* Rb2Au2Cd (P4/mbm): r²SCAN formation energy -0.2 eV per atom
* Li₂Rh₃Ge (R-3m, #166): r²SCAN calculated band gap 0.0 eV
* SrSbSeF (C2/m): rev-vdW-DF2 magnetic moment 0.0 μB per atom
* Ba2ZnSi (P63/mmc): a learned potential, which relaxed it where DFT didn't volume, as a learned potential alone relaxes it 36.04 Å³ per atom, formation energy, as a learned potential alone relaxes it -0.332 eV per atom, energy above rivals, as a learned potential alone relaxes it 31 meV per atom
* ZrVP (I4/mmm, #139): r²SCAN (remark: the magnetic order is undecided) magnetic moment 0.0 μB per atom
* NaLi₃Zr₂N₄ (P3m1, #156): r²SCAN density 4.15 g/cm³, energy above competing phases 55 meV/atom, cohesive energy 4.81 eV/atom
* NaAg₃O₂ (Ibam, #72): a calculation of effective masses (r²SCAN on HSE06's structure, without spin-orbit coupling) hole mass in the lightest direction 0.71 mₑ, hole mass in the heaviest direction 5.30 mₑ, holes' distance to the next band at their edge 0.05 eV, electrons' least distance to the next band, among the states near their edge 1.24 eV, holes' least distance to the next band, among the states near their edge 0.01 eV, mean mass of the heavier carrier in r2SCAN 1.15 mₑ
* Na2TlAlTe4 (I-42m): r²SCAN electronic permittivity 9.45
* Rb₂LiAlF₆ (P4/mmm, #123): r²SCAN magnetic moment 0.0 μB per atom
* SrMg2As2 (P-3m1): r²SCAN electronic permittivity 7.44
* Ir₃CuZn₂Al₂ (P4/mmm, #123): r²SCAN volume 13 Å³ per atom
* GaAlP₂S₈ (P222, #16): r²SCAN+D4 formation energy -0.6 eV per atom
* Li₃PH(BH₄) (Cm, #8): r²SCAN calculated band gap 2.3 eV
* ThTe (Pm-3m, #221): PBEsol product of λ and the phonons' mean square energy 18 meV², logarithmic mean energy of the phonons that couple 12.2 meV
* NaVO₃ (Cc, #9): r²SCAN density 3.69 g/cm³, cohesive energy 5.30 eV/atom; vs experiment: NaVO3 (β, metamunirite, Pnma): density 2.92 g/cm³ (calculated from unit cell, X-ray)
* Tl₂HgBr₄ (P4/mmm, #123): r²SCAN magnetic moment 0.0 μB per atom